Pd2NbIn in P4/mmm / DFT-r2SCAN / plasma energy 6.05 eV / square root of the mean-square Fermi velocity 5.91 ×10⁵ m/s / bulk resistivity × electron mean free path 8.62 ×10⁻¹⁶ Ω m² / minimum plasma frequency 5.92 eV / largest intraband plasma frequency 6.12 eV / ρ × λ (best axis) 8.01 ×10⁻¹⁶ Ω m²
Hf3Rh2PdGaAl2 in Amm2, No. 38 / DFT-r2SCAN / plasma energy 3.22 eV / square root of the mean-square Fermi velocity 3.83 ×10⁵ m/s / bulk resistivity × electron mean free path 21.1 ×10⁻¹⁶ Ω m² / minimum plasma frequency 1.72 eV / largest intraband plasma frequency 5.01 eV / ρ × λ (best axis) 10.2 ×10⁻¹⁶ Ω m²
BaCdGe in P63/mmc, No. 194 / DFT-r2SCAN / plasma energy 1.03 eV / square root of the mean-square Fermi velocity 3.66 ×10⁵ m/s / bulk resistivity × electron mean free path 196 ×10⁻¹⁶ Ω m² / minimum plasma frequency 0.58 eV / largest intraband plasma frequency 1.20 eV / ρ × λ (best axis) 156 ×10⁻¹⁶ Ω m²
V6AuAl5 in Immm, No. 71 / DFT-r2SCAN / plasma energy 2.76 eV / square root of the mean-square Fermi velocity 4.13 ×10⁵ m/s / bulk resistivity × electron mean free path 28.0 ×10⁻¹⁶ Ω m² / minimum plasma frequency 2.22 eV / largest intraband plasma frequency 3.51 eV / ρ × λ (best axis) 18.2 ×10⁻¹⁶ Ω m²
La6Ag2C in P21/c, No. 14 / DFT-r2SCAN / plasma energy 1.87 eV / square root of the mean-square Fermi velocity 2.11 ×10⁵ m/s / bulk resistivity × electron mean free path 32.1 ×10⁻¹⁶ Ω m² / minimum plasma frequency 1.67 eV / largest intraband plasma frequency 1.96 eV / ρ × λ (best axis) 29.1 ×10⁻¹⁶ Ω m²
In5Ga2 in P-1 / DFT-r2SCAN / plasma energy 7.08 eV / square root of the mean-square Fermi velocity 11.1 ×10⁵ m/s / bulk resistivity × electron mean free path 11.6 ×10⁻¹⁶ Ω m² / minimum plasma frequency 6.40 eV / largest intraband plasma frequency 7.59 eV / ρ × λ (best axis) 10.3 ×10⁻¹⁶ Ω m²
SrMg2RuGa in P4/mmm / DFT-r2SCAN / plasma energy 4.11 eV / square root of the mean-square Fermi velocity 7.07 ×10⁵ m/s / bulk resistivity × electron mean free path 21.5 ×10⁻¹⁶ Ω m² / minimum plasma frequency 3.81 eV / largest intraband plasma frequency 4.66 eV / ρ × λ (best axis) 16.9 ×10⁻¹⁶ Ω m²
Mn2Co2IrPtGa2 in P-4m2 / DFT-r2SCAN / plasma energy 4.31 eV / square root of the mean-square Fermi velocity 5.38 ×10⁵ m/s / bulk resistivity × electron mean free path 15.2 ×10⁻¹⁶ Ω m² / minimum plasma frequency 4.18 eV / largest intraband plasma frequency 4.38 eV / ρ × λ (best axis) 14.6 ×10⁻¹⁶ Ω m²
RbBa2TeO6 in P21/c, No. 14 / DFT-r2SCAN / plasma energy 0.42 eV / square root of the mean-square Fermi velocity 0.75 ×10⁵ m/s / bulk resistivity × electron mean free path 226 ×10⁻¹⁶ Ω m² / minimum plasma frequency 0.34 eV / largest intraband plasma frequency 0.45 eV / ρ × λ (best axis) 199 ×10⁻¹⁶ Ω m²
LaIrAs2 in Cmcm, No. 63 / DFT-r2SCAN / plasma energy 4.13 eV / square root of the mean-square Fermi velocity 6.92 ×10⁵ m/s / bulk resistivity × electron mean free path 20.9 ×10⁻¹⁶ Ω m² / minimum plasma frequency 2.47 eV / largest intraband plasma frequency 5.13 eV / ρ × λ (best axis) 15.5 ×10⁻¹⁶ Ω m²
Ca3Au2Bi3 in Cmcm, No. 63 / r²SCAN+rVV10 / plasma energy 2.77 eV / square root of the mean-square Fermi velocity 5.03 ×10⁵ m/s / bulk resistivity × electron mean free path 33.8 ×10⁻¹⁶ Ω m² / minimum plasma frequency 2.74 eV / largest intraband plasma frequency 2.79 eV / ρ × λ (best axis) 30.8 ×10⁻¹⁶ Ω m²
TaFeRuGe in F-43m, No. 216 / DFT-r2SCAN / plasma energy 2.64 eV / square root of the mean-square Fermi velocity 3.59 ×10⁵ m/s / bulk resistivity × electron mean free path 26.1 ×10⁻¹⁶ Ω m²
YCrFeSi2 in I-4m2, No. 119 / DFT-r2SCAN / plasma energy 2.57 eV / square root of the mean-square Fermi velocity 3.25 ×10⁵ m/s / bulk resistivity × electron mean free path 24.9 ×10⁻¹⁶ Ω m² / minimum plasma frequency 1.88 eV / largest intraband plasma frequency 2.86 eV / ρ × λ (best axis) 20.2 ×10⁻¹⁶ Ω m²
CaZnAl in R-3m / DFT-r2SCAN / plasma energy 3.74 eV / square root of the mean-square Fermi velocity 5.25 ×10⁵ m/s / bulk resistivity × electron mean free path 19.3 ×10⁻¹⁶ Ω m² / minimum plasma frequency 3.34 eV / largest intraband plasma frequency 3.93 eV / ρ × λ (best axis) 17.6 ×10⁻¹⁶ Ω m²
Mn3Ni12Zn in P4/mmm, No. 123 / DFT-r2SCAN / plasma energy 4.66 eV / square root of the mean-square Fermi velocity 4.37 ×10⁵ m/s / bulk resistivity × electron mean free path 11.8 ×10⁻¹⁶ Ω m² / minimum plasma frequency 4.19 eV / largest intraband plasma frequency 4.88 eV / ρ × λ (best axis) 10.4 ×10⁻¹⁶ Ω m²
Hf3TiPt4 in Pm, No. 6 / DFT-r2SCAN / plasma energy 3.02 eV / square root of the mean-square Fermi velocity 3.21 ×10⁵ m/s / bulk resistivity × electron mean free path 18.7 ×10⁻¹⁶ Ω m² / minimum plasma frequency 2.75 eV / largest intraband plasma frequency 3.45 eV / ρ × λ (best axis) 15.4 ×10⁻¹⁶ Ω m²
MnVSe4 in P2/m / r²SCAN+rVV10 / plasma energy 2.25 eV / square root of the mean-square Fermi velocity 3.32 ×10⁵ m/s / bulk resistivity × electron mean free path 35.4 ×10⁻¹⁶ Ω m² / minimum plasma frequency 1.79 eV / largest intraband plasma frequency 2.53 eV / ρ × λ (best axis) 27.9 ×10⁻¹⁶ Ω m²
SmIrSb in Pnma, No. 62 / DFT-r2SCAN / plasma energy 3.46 eV / square root of the mean-square Fermi velocity 4.71 ×10⁵ m/s / bulk resistivity × electron mean free path 20.4 ×10⁻¹⁶ Ω m² / minimum plasma frequency 2.70 eV / largest intraband plasma frequency 4.60 eV / ρ × λ (best axis) 11.2 ×10⁻¹⁶ Ω m²
Mg2Pd2Pt4B in I4/mmm, No. 139 / DFT-r2SCAN / plasma energy 3.89 eV / square root of the mean-square Fermi velocity 4.71 ×10⁵ m/s / bulk resistivity × electron mean free path 17.7 ×10⁻¹⁶ Ω m² / minimum plasma frequency 3.61 eV / largest intraband plasma frequency 4.02 eV / ρ × λ (best axis) 16.9 ×10⁻¹⁶ Ω m²
NbVW4Mo2 in P-4m2, No. 115 / DFT-r2SCAN / plasma energy 6.82 eV / square root of the mean-square Fermi velocity 8.16 ×10⁵ m/s / bulk resistivity × electron mean free path 9.41 ×10⁻¹⁶ Ω m² / minimum plasma frequency 6.77 eV / largest intraband plasma frequency 6.92 eV / ρ × λ (best axis) 9.16 ×10⁻¹⁶ Ω m²
YIr2Al3 in P6/mmm, No. 191 / DFT-r2SCAN / plasma energy 4.68 eV / square root of the mean-square Fermi velocity 5.99 ×10⁵ m/s / bulk resistivity × electron mean free path 15.7 ×10⁻¹⁶ Ω m² / minimum plasma frequency 3.30 eV / largest intraband plasma frequency 6.63 eV / ρ × λ (best axis) 9.07 ×10⁻¹⁶ Ω m²
LaHfRh2 in P4/mmm, No. 123 / DFT-r2SCAN / plasma energy 4.49 eV / square root of the mean-square Fermi velocity 4.33 ×10⁵ m/s / bulk resistivity × electron mean free path 11.5 ×10⁻¹⁶ Ω m² / minimum plasma frequency 4.43 eV / largest intraband plasma frequency 4.61 eV / ρ × λ (best axis) 10.9 ×10⁻¹⁶ Ω m²
SmCo4B in P6/mmm, No. 191 / DFT-r2SCAN / plasma energy 3.06 eV / square root of the mean-square Fermi velocity 3.01 ×10⁵ m/s / bulk resistivity × electron mean free path 18.4 ×10⁻¹⁶ Ω m² / minimum plasma frequency 2.68 eV / largest intraband plasma frequency 3.72 eV / ρ × λ (best axis) 16.5 ×10⁻¹⁶ Ω m²
CoSe5 in P2/m, No. 10 / DFT-r2SCAN / plasma energy 3.14 eV / square root of the mean-square Fermi velocity 3.95 ×10⁵ m/s / bulk resistivity × electron mean free path 21.3 ×10⁻¹⁶ Ω m² / minimum plasma frequency 1.52 eV / largest intraband plasma frequency 3.90 eV / ρ × λ (best axis) 14.3 ×10⁻¹⁶ Ω m²